Calculated properties

[r2SCAN] niobium disilicide (P6222, no. 180), vacancy-mediated migration of Au, substitutional on the Si site, paired with a Si vacancy, chemical potentials limited by the elemental phases or spontaneous vacancy formation, competing compounds neglected (remark: this method missed its lab check; diffusion in real samples may be far faster): activation energy of diffusion with equilibrium vacancies (Nb-rich) = 2.29 eV, activation energy of diffusion with equilibrium vacancies (Si-rich) = 3.09 eV
[PBE0-D3(BJ)/SMD//B3LYP-D4] Si–H bond-breaking reaction of silicon with HF in aqueous media (cluster model: SiH(SiH3)2–H), 1 extra explicit H2O, 1 M etchant, direct path, no adduct (remark: this method missed its lab check; the change with temperature is unreliable): log10 of the Eyring rate per bond in s⁻¹ (80 °C, 1 mol/L of etchant) = -9.4
[r²SCAN on r²SCAN+rVV10 geometries] Ge(100)-(2×1):H with H–Ge–Ge–H dimers, intact adsorbed HfCl4, 0.78 nm⁻² coverage: shift of the vacuum level by the adsorbate (relative to the adsorbate-free surface) = 0.39 eV
[RPBE on r²SCAN geometries] K interstitial in a-W2C, inserted into the largest voids, then relaxed, average over sites (remark: the same calculation in r2SCAN missed its lab check; a learned potential made the glass; other atoms move most in some hops; single hops understate the barrier to diffusion): barrier of the easiest single hop = 2.84 eV